Calculated properties

Calculations on the (100) surface of Ga2AlAsSb2 [Imm2] (4.3 Å film) with HSE06@PBE yield an ionization potential (IP) of 5.26 eV. With PBE+D3(BJ), we obtain for a 2D form of HfTiS4 [P2/m] (layer count 2) an ionization potential (IP) of 6.00 eV. With GGA-PBEsol, we obtain for a (110) film of KCl (about 8 Å thick, with Rb for the outermost K) an ionization potential (IP) of 5.32 eV. Calculations on a 2D form of GaTeCl [Pnnm] (layer count 2) with PBE+D3(BJ) yield an ionization potential (IP) of 6.46 eV. Calculations on the (101) surface of Bi2O2Te [I4/mmm] (3.8 Å film) with PBEsol+D3(BJ) yield an ionization potential (IP) of 4.49 eV. With HSE06@PBE, we obtain for a neutral missing platinum atom in a sheet of PtS2 (platinum disulfide) (with +2% equibiaxial in-plane strain applied to a 36-atom cell) an ionization potential (IP) of 6.25 eV. With GGA-PBE, we obtain for the (10-10) surface plane of 4H-silicon carbide [P63mc] (H-terminated 8.0 Å slab) an ionization potential (IP) of 5.02 eV. With HSE03, we obtain for a sheet of Ge3SSeTe [P3m1] (1 layer) (remark: doubtful) an ionization potential (IP) of 5.76 eV. Calculations on the (11-20) surface of TiSiC2 [P3m1] (4.9 Å film) with GGA-PBE yield an ionization potential (IP) of 4.06 eV. With PBE+D3(BJ), we obtain for the (0001) surface plane of akimotoite (magnesium metasilicate) (13.7 Å slab) an ionization potential (IP) of 5.27 eV. Calculations on the (10-11) surface plane of BaCd2Sb2 [P-3m1] (11.0 Å slab) with LDA yield an ionization potential (IP) of 3.80 eV. Calculations on the (001) surface plane of rock-salt cesium iodide (11.7 Å slab) with GGA-PBE yield an ionization potential (IP) of 5.11 eV. Measurements on CsI (Pm-3m) find an ionisation energy of 6.4 eV (photoemission threshold).